formula  symmetry  functional  result
PuLaNI2Br  C2/m  r2SCAN+rVV10  m_h* (∥ b) 6.0 m₀
FeNaBr3  Ama2  r2SCAN+U+rVV10  m_h* (∥ c) 14 m₀; hole mass along the a-axis 19 m₀; m_h* (∥ b) 48 m₀
CaMn(PO4)2  C2/m  r2SCAN+U  m_h* (∥ b) 1.5 m₀; hole effective mass at 36 degrees from the crystallographic c direction 2.1 m₀; effective mass of holes at 36° to the bc-plane normal 19 m₀
Pd2CoO6  P-31m  r2SCAN+U+rVV10  hole effective mass in the ab plane 2.5 m₀; m_h* (∥ c) 5.9 m₀